Computed values

r²SCAN+rVV10 gives Ta₂CrSeS₅ (Cm) a heat of formation of -1.0 eV/atom.

DFT-r2SCAN gives Fe₅Nb₃B₂ (P4/mbm) a heat of formation of -0.2 eV/atom.

DFT-r2SCAN predicts that CrNi2Pt9 (P4/mmm) has a heat of formation of -0.2 eV/atom.

DFT-r2SCAN gives LaRhPdSn (P-6m2) a heat of formation of -0.8 eV/atom.

DFT-r2SCAN gives Cs2LaPu3O12 (C2/m) a heat of formation of -2.7 eV/atom.

DFT-r2SCAN predicts that MoZnCa₂O₆ (P2₁/c) has a heat of formation of -2.6 eV/atom.

r²SCAN+rVV10 gives SiBr₂F₁₀ (P2₁/c) a heat of formation of -1.9 eV/atom.

r²SCAN+rVV10 predicts that BaCuCmTe3 (Cmcm) has a heat of formation of -1.4 eV/atom.

DFT-r2SCAN predicts that Au₄Si (Im3̄m) has a heat of formation of 0.0 eV/atom.

DFT-r2SCAN predicts that Tc₃Ca₂O₈ (C2/m) has a heat of formation of -2.2 eV/atom.

DFT-r2SCAN gives Cd3SeF4 (Cc) a heat of formation of -2.0 eV/atom.

DFT-r2SCAN predicts that YLi₂NaSb₂ (P3̄m1) has a heat of formation of -0.9 eV/atom.

DFT-r2SCAN gives Ir₃NiSr₂Ge₄ (P4̄m2) a heat of formation of -0.6 eV/atom.

DFT-r2SCAN gives NiCoTi₂ (P4/mmm) a heat of formation of -0.4 eV/atom.

DFT-r2SCAN gives SnSc₂Y (P4/mmm) a heat of formation of -0.5 eV/atom.

DFT-r2SCAN predicts that Co4PtAl5 (P4/mmm) has a heat of formation of -0.6 eV/atom.

DFT-r2SCAN gives AuPdSrBa (Amm2) a heat of formation of -0.7 eV/atom.

DFT-r2SCAN gives Sn₃ZnTi₅ (P6₃/mcm) a heat of formation of -0.4 eV/atom.

DFT-r2SCAN gives Mg₅La₄Ba (P4/mmm) a heat of formation of -0.1 eV/atom.

DFT-r2SCAN gives In₃Y₂Si₂ (C2/m) a heat of formation of -0.5 eV/atom.

DFT-r2SCAN gives Y6Ni2Cu (Immm) a heat of formation of -0.2 eV/atom.

DFT-r2SCAN gives ScCu4Ag (F-43m) a heat of formation of -0.2 eV/atom.

DFT-r2SCAN predicts that Co2CrAl (Fm-3m) has a heat of formation of -0.2 eV/atom.

r²SCAN+rVV10 gives Sn₂BaS₃ (Pm) a heat of formation of -1.2 eV/atom.